crystal, symmetry, system, functional, remark, result
SrMn2P2, I4/mmm, for T = 300 K, DFT (r2SCAN), -, lattice thermal conductivity (a) 6.5 W/(m K); lattice thermal conductivity (b) 6.5 W/(m K); lattice thermal conductivity (c) 2.9 W/(m K)
cubic cesium tin bromide, -, p-type carriers, r2SCAN+SOC, "The undoped crystal's own electrons and holes change the coefficient by 10 μV/K or more up to 10¹⁸ per cm³ at 600 K and up to 10¹⁸ at 900 K, and the second set's often at heavier doping and lower temperature too. Those values hang on the gap, and on giving electrons and holes the same relaxation time. r2SCAN usually makes a gap too narrow. HSE06 gives these bands a gap of 0.34 eV", Seebeck coefficient at 300 K (doping 1e+18 per cm³) 111 μV/K; Seebeck coefficient at 300 K (doping 1e+19 per cm³) 44 μV/K
Ca6ZrS8, Fm-3m, -, DFT (r2SCAN), -, nearest neighbours (Zr–S) 2.60 Å; nearest neighbours (Ca–S) 2.83 Å
Cu2Al2TeSe3, C2, electrons as charge carriers, HSE06+SOC, -, Seebeck coefficient at 600 K (doping 1e+18 per cm³) -364 μV/K; Seebeck coefficient at 600 K (doping 1e+19 per cm³) -179 μV/K; Seebeck coefficient at 600 K (doping 1e+20 per cm³) -60 μV/K
La2MoO6, I4_1/acd, -, hybrid DFT (HSE06), -, electronic permittivity 3.95; refractive index 1.99; birefringence 0.014; reflectance below the gap 0.109; electronic polarisability 16.0 Å³ per formula unit
GaPO3S, P1, electrons as charge carriers, HSE06+SOC, -, highest power factor over relaxation time (300 K) 2.9 ×10¹⁰ W/(m K² s); highest power factor over relaxation time (600 K) 7.9 ×10¹⁰ W/(m K² s); highest power factor over relaxation time (900 K) 14 ×10¹⁰ W/(m K² s)
Ga2TeSe4, I4/m, -, r2SCAN+SOC, -, undoped carriers of each sign (900 K) 4.6e+15 per cm³
Sb4Te3, R-3m, -, r2SCAN+SOC, "The undoped crystal's own electrons and holes change the coefficient by 10 μV/K or more up to 10²⁰ per cm³ at 300 K, up to 10²⁰ at 600 K and up to 10²⁰ at 900 K, and the second set's often at heavier doping and lower temperature too. Those values hang on the overlap, and on giving electrons and holes the same relaxation time. r2SCAN can close a real gap. HSE06 gives these bands no gap", undoped carriers of each sign (300 K) 3.1e+19 per cm³; undoped carriers of each sign (600 K) 5e+19 per cm³; undoped carriers of each sign (900 K) 8.9e+19 per cm³
vanadium dioxyfluoride (VO2F), Pnma, -, r2SCAN and r2SCAN+rVV10, -, highest polar longitudinal frequency 1115 cm-1
AuGaCr4S8, F-43m, for T = 600 K, DFT (r2SCAN), -, median free path (heat carriers) 7.7 nm; median speed (heat carriers) 2.4 km/s; median lifetime (heat carriers) 3.3 ps
zinc tellurite (ZnTeO3), Pbca, -, DFT (r2SCAN), -, nearest neighbours (Te–O) 1.88 Å; nearest neighbours (Zn–O) 1.97 Å
SrBi2Te4, R-3m, -, r2SCAN+rVV10, -, nearest neighbours (Bi–Te) 3.07 Å; nearest neighbours (Sr–Te) 3.29 Å